DFT results

We ran r²SCAN on a defect pair of a hydrogen interstitial defect and gallium-site iron in wurtzite GaN (space group P63mc, no. 186) (overall spin moment 5 μB when the defect charge is +1, 4 μB when it is 0, metastable arrangement when it is 0) (remark: the carrier changes its orbital on the way; such barriers missed their lab check, and real ones can be far lower) and found that its Marcus capture barrier (electron capture at charge +1) is 0.06 eV, its classical capture barrier from the configuration-coordinate curves (hole capture at charge 0) is 0.23 eV and its Marcus capture barrier (hole capture at charge 0) is 0.07 eV.
When a defect pair of a hydrogen interstitial defect and aluminum-site gallium in α-Al2O3 (overall spin moment 0 μB when the defect charge is +1, 1 μB when it is 0, metastable arrangement when it is +1) is calculated with r²SCAN (remark: one charge is never the lowest (negative U); other motions may carry the capture; the carrier changes its orbital on the way; one vibration describes it poorly; from an extrapolated curve; such barriers missed their lab check, and real ones can be far lower), the Marcus capture barrier (hole capture at charge 0) is 0.06 eV.